the reaction Al(N(CH3)2)3* → Al(N(CH3)2)2* + N(CH3)2* on Al-terminated RuAl(100) precovered with 1.9 (EtCp) per nm² (A = 1.61 nm²) was studied in r2SCAN+rVV10//rev-vdW-DF2 (remark: the same calculation in rev-vdW-DF2 missed its lab check on clean surfaces' barriers; the layer rearranges into a higher form than its reference, and a lower one may exist; the layer has a lower arrangement that the search missed; the search may have missed a lower arrangement of the layer), where its activation barrier relative to the adsorbed reactant equals 1.01 eV. HCHO(ads) → HCO(ads) + H(ads) on Ru(0001) at an O precoverage of 11.8 nm⁻² (A = 1.02 nm²) was studied in RPBE//rev-vdW-DF2 (remark: the barrier may be too high, as the path starts above the reactants' lowest state; the reactant is unbound in this method, so this means little), where its activation barrier relative to the adsorbed reactant equals 0.63 eV. Within optB88-vdW//rev-vdW-DF2, H transfer to the surface (SiH₃Cl* → SiH₂Cl* + H*) on the Si-terminated NbSi₂(10-12) slab with a preadsorbed I layer of 5.2 atoms nm⁻² (A = 1.53 nm²) (remark: the same calculation in rev-vdW-DF2 missed its lab check on clean surfaces' barriers; the saddle has no imaginary mode on a rigid slab; the layer rearranges into a higher form than its reference, and a lower one may exist; getting through the layer probably has a higher barrier) is found to have an activation barrier relative to the adsorbed reactant of 0.30 eV, a reverse activation energy relative to the separately adsorbed products of 0.72 eV and a transition-state level on the energy profile, with the gas-phase reactant as zero of -0.26 eV. cleavage of hydrogen from surface-bound CH₂C(O)CHCCH, with CH₂C(O)CHCC and H both staying adsorbed, on NiAl(100) terminated by aluminum was studied in optB88-vdW//rev-vdW-DF2 (remark: the same calculation in rev-vdW-DF2 missed its lab check), where its activation barrier relative to the adsorbed reactant equals 1.29 eV.